Simulation summary

[r²SCAN+rVV10] GaSb: lattice thermal conductivity in its best direction at 300 K by the Boltzmann equation in r2SCAN = 37.93 W/(m K)
[Boltzmann equation in PBEsol] Ba3Sb2P (P-62m), temperature: 300: mean lattice thermal conductivity at 300 K by the Boltzmann equation in PBEsol = 1.47 W/(m K), lattice thermal conductivity in its worst direction at 300 K by the Boltzmann equation in PBEsol = 1.38 W/(m K), ratio of the best direction's lattice thermal conductivity to the worst's at 300 K by the Boltzmann equation in PBEsol = 1.18, mean width of the phonons, as a share of their frequency, at 300 K by the Boltzmann equation in PBEsol = 3.18 %, share of the lattice thermal conductivity that is tunnelling between modes at 300 K by the Boltzmann equation in PBEsol = 8.04 %
[the Bethe-Salpeter equation for an X-ray absorption spectrum (on r²SCAN's bands)] anti-Ruddlesden-Popper Ca₄P₂O: cross-section at the first peak of the O K edge by the Bethe-Salpeter equation = 2.10 Mb
[phonons alone in r²SCAN, at 300 K] ScGa₂ (Cmmm): mean free path of electrons at 300 K in r2SCAN = 7.4 nm
[Boltzmann equation in r²SCAN] OsGe (P2₁3): share of the lattice thermal conductivity that is tunnelling between modes at 300 K by the Boltzmann equation in r2SCAN = 0.95 %, ratio of the best direction's lattice thermal conductivity to the worst's at 300 K by the Boltzmann equation in r2SCAN = 1.00, lattice thermal conductivity in its worst direction at 300 K by the Boltzmann equation in r2SCAN = 9.04 W/(m K), mean width of the phonons, as a share of their frequency, at 300 K by the Boltzmann equation in r2SCAN = 0.70 %, mean lattice thermal conductivity at 300 K by the Boltzmann equation in r2SCAN = 9.04 W/(m K), mean lattice thermal conductivity in r2SCAN at 300 K in grains of 50 nm = 4.8 W/(m K)
[Boltzmann equation in r²SCAN] DyAlCO (P6₃mc): share of the lattice thermal conductivity that is tunnelling between modes at 300 K by the Boltzmann equation in r2SCAN = 0.99 %, ratio of the best direction's lattice thermal conductivity to the worst's at 300 K by the Boltzmann equation in r2SCAN = 1.06, lattice thermal conductivity in its worst direction at 300 K by the Boltzmann equation in r2SCAN = 17.17 W/(m K), mean width of the phonons, as a share of their frequency, at 300 K by the Boltzmann equation in r2SCAN = 1.30 %, mean lattice thermal conductivity at 300 K by the Boltzmann equation in r2SCAN = 17.90 W/(m K), mean lattice thermal conductivity in r2SCAN at 300 K in grains of 20 nm = 5.06 W/(m K)
[r2SCAN] Zr₃Zn₃O(311) surface (Fd3̄m): surface energy = 1.72 J/m²
[r²SCANh] SrMo₃O₁₀ (P2₁/c): calculated band gap = 3.48 eV
[r²SCAN, for the best-conducting or the mean polarisation] Zr₄CN₃ (R3̄m) (remark: above a zero of ε1 at 2.61 eV that is too damped to count): energy of the lowest plasmon for the best-conducting or the mean polarisation = 15.23 eV
[HSE06] Cd5TeS4 (I-4): volume = 27.2 Å³ per atom
[a learned potential, Reuss's bound at 300 K, on a structure that the potential relaxed and DFT didn't] GaHf₃N₂ (P6₃/mmc): Reuss bulk modulus at 300 K by a learned potential = 192.3 GPa
[Boltzmann equation in r²SCAN+rVV10] AgMgGaTe₃ (Cm): share of the lattice thermal conductivity that is tunnelling between modes at 300 K by the Boltzmann equation in r2SCAN = 3.11 %, ratio of the lattice thermal conductivity in r2SCAN with dispersion forces at 300 K in the best direction to that in the worst = 1.5, lattice thermal conductivity in r2SCAN with dispersion forces at 300 K in the worst direction = 1.68 W/(m K), mean width of the phonons, as a share of their frequency, in r2SCAN with dispersion forces at 300 K = 2.6 %, mean lattice thermal conductivity at 300 K by the Boltzmann equation in r2SCAN = 1.98 W/(m K)
[Boltzmann equation in r²SCAN+rVV10] Tl₂HgSnTe₄ (I4̄2m): share of the lattice thermal conductivity that is tunnelling between modes in r2SCAN with dispersion forces at 300 K = 22.32 %, ratio of the best direction's lattice thermal conductivity to the worst's at 300 K by the Boltzmann equation in r2SCAN = 1.83, lattice thermal conductivity in its worst direction at 300 K by the Boltzmann equation in r2SCAN = 0.24 W/(m K), mean width of the phonons, as a share of their frequency, in r2SCAN with dispersion forces at 300 K = 7.9 %, mean lattice thermal conductivity at 300 K by the Boltzmann equation in r2SCAN = 0.30 W/(m K)
[an optimally tuned hybrid (PBE-based)] SrNdAlO₄ (I4mm) (remark: 4f levels left out): calculated excess of the least direct gap over the band gap, by the optimally tuned hybrid = 0.28 eV, tuned share of exact exchange at short range = 27.2 %, spread of the Wannier function that it's tuned on = 1.31 Å²
[r2SCAN] ZrTi₂Ni(010) surface (Cmcm), ISPIN = 1: work function = 3.59 eV
[r2SCAN] Zr₂Te₃(112̄4) surface (P3̄1c): work function = 4.04 eV